Q: What does r²SCAN+rVV10 give for Rb2AuO2 in I4/mmm, No. 139?
A: The distance between the nearest gold and oxygen atoms is 1.92 Å and the distance between the nearest rubidium and oxygen atoms is 2.81 Å.

Task: estimate the r2SCAN meta-GGA result for ScZrPd in Cmcm.
Answer: distance between the nearest scandium and palladium atoms 2.83 Å and distance between the nearest zirconium and palladium atoms 2.91 Å

Task: estimate the r2SCAN meta-GGA result for SrNi2In in R3m.
Answer: closest Ni–Ni contact distance 2.37 Å, distance between the nearest nickel and indium atoms 2.67 Å and distance between the nearest strontium and nickel atoms 3.20 Å

Q: What does r2SCAN meta-GGA give for AgGaS2 in Pmn2_1, No. 31?
A: The distance between the nearest gallium and sulfur atoms is 2.16 Å and the distance between the nearest silver and sulfur atoms is 2.51 Å.

Task: estimate the r²SCAN+rVV10 result for AgZnGaSe3 in Cm, No. 8.
Answer: distance between the nearest gallium and selenium atoms 2.35 Å, distance between the nearest zinc and selenium atoms 2.41 Å and distance between the nearest silver and selenium atoms 2.62 Å

Task: estimate the r2SCAN meta-GGA result for Ti2NbMo5 in I4/mmm, No. 139.
Answer: closest Mo–Mo contact distance 2.74 Å, distance between the nearest niobium and molybdenum atoms 2.74 Å and distance between the nearest titanium and molybdenum atoms 2.74 Å

Q: What does r2SCAN meta-GGA give for ScMgPdSn in F-43m?
A: The distance between the nearest magnesium and palladium atoms is 2.93 Å, the distance between the nearest scandium and palladium atoms is 2.93 Å and the distance between the nearest scandium and tin atoms is 2.93 Å.

Task: estimate the r2SCAN meta-GGA result for EuCoOS in P6_3mc, No. 186.
Answer: distance between the nearest cobalt and oxygen atoms 1.88 Å, distance between the nearest europium and oxygen atoms 2.33 Å and distance between the nearest cobalt and sulfur atoms 2.34 Å